When SnMnLiO4 (space group Imma) is calculated with r²SCAN+U, the mean atomic volume is 11.6 Å³ per atom. We ran r²SCAN on TaHfSe (space group P4/nmm) and found that its net magnetic moment μ is 0.00 μB/atom. We ran r²SCAN+U on CrRbCl3 (space group I4/mcm) and found that its ferromagnetic stabilization energy at fixed geometry is 8.6 meV per magnetic atom, its change in the magnetic energy difference (antiparallel minus parallel) per 1% volume increase is -1.37 meV per magnetic atom, its volume change on going from antiparallel to parallel spin order is -0.56 % and its ratio of local moment magnitudes in the ferromagnetic state to those in the antiferromagnetic state is 1.00. When VMn2As (space group Fm-3m) is calculated with r²SCAN, the net magnetic moment μ is 1.06 μB/atom. We ran PBE on TiLi2S3 (space group C2/m) and found that its shear modulus is 33 GPa and its E is 81 GPa. When NbBO4 (space group I41/amd) is calculated with an optimally tuned hybrid with spin-orbit coupling, the calculated band gap is 4.65 eV. When VRaO3 (space group P63/mmc) is calculated with r²SCAN+U, the mean atomic volume is 14.5 Å³ per atom. We ran r²SCAN on K2CaPbO4 (space group C2/m) and found that its crystal density is 5.16 g/cm3, its decomposition energy ΔE_d (compound minus competing phases) is -15 meV per atom and its cohesion energy is 4.12 eV atom⁻¹. When SnCo2Li2S5 (space group C2) is calculated with r²SCAN, the E_f is -0.81 eV atom⁻¹. When CoB2O4 (space group Pc) is calculated with r²SCAN, the mean atomic volume is 8.4 Å³ per atom. We ran HSE06 on LaCdSbO (space group P4/nmm) and found that its calculated lowest direct bandgap is 1.43 eV. When FeTaV2O8 (space group Immm) is calculated with r²SCAN+U, the E_f is -2.50 eV atom⁻¹. When VCrLiTe3 (space group Cmc21) is calculated with r²SCAN+rVV10, the net magnetic moment μ is 0.00 μB/atom. We ran r²SCANh on Rb2PdAu2(CN)4 (space group P-1) and found that its net magnetic moment μ is 0.00 μB/atom. We ran optB86b-vdW on BiLu4O4I (space group Cmmm) and found that its net magnetic moment μ is 0.00 μB/atom. We ran r²SCAN on RuK2SbO6 (space group P23) and found that its mean atomic volume is 14.6 Å³ per atom. When Li3Zr6Cl11 (space group P-3m1) is calculated with r²SCAN, the net magnetic moment μ is 0.00 μB/atom. We ran r²SCAN+U on NiCa4O5 (space group P21/m) (remark: the magnetic order is undecided) and found that its largest local moment is 1.71 μ_B, its spontaneous magnetization is 0.18 T and its min(E_non-FM) − E_FM is 0.0 meV per magnetic atom. When MnPO4 (space group C2/c) is calculated with r²SCAN, the crystal density is 3.78 g/cm3, the decomposition energy ΔE_d (compound minus competing phases) is -41 meV per atom and the cohesion energy is 5.29 eV atom⁻¹. In the lab, MnPO4 (purpurite, Pnma) shows a density of 3.4 g/cm³. When KFeSe2 (space group C2/c) is calculated with r²SCAN, the crystal density is 3.73 g/cm3, the decomposition energy ΔE_d (compound minus competing phases) is -51 meV per atom and the cohesion energy is 3.57 eV atom⁻¹. We ran r²SCAN on V3Os5Si (space group P-6) and found that its E_f is -0.11 eV atom⁻¹. We ran r²SCAN+rVV10 on Sn2TlSbO8 (space group Imm2) and found that its net magnetic moment μ is 0.00 μB/atom. When Sc2CCl2 (space group R-3m) is calculated with r²SCAN+rVV10, the calculated band gap is 1.12 eV. We ran r²SCAN+rVV10 on NbAgSe2 (space group P63mc) and found that its E_f is -0.69 eV atom⁻¹.